Calculated properties

| crystal | system | method | remark | out-of-plane IR intensity per cell [km/mol] |
|---|---|---|---|---|
| dimerized Si(100) slab (2×1 reconstruction, one terminal H per dimer atom) | band of the Si-H stretch of SiH bonded to three Si (one mode per cell) at the reacting site before the step Si-H* + BCl3 → Si-BCl2* + HCl, 1.2 nm² surface cell | r2SCAN+rVV10 | not checked against measurements; this method's intensities are noisy on Si and Ge, and weak ones by twofold or more | 17 |
| alpha-cristobalite SiO$_2$(101) with mixed OSiMe3/OH termination (2.4 and 2.4 groups/nm², respectively) | band of the umbrella of CH3 bonded to Si (12 modes per cell), 1.6 nm² surface cell | rev-vdW-DF2 | not checked against measurements; one of several forms of this termination | 65 |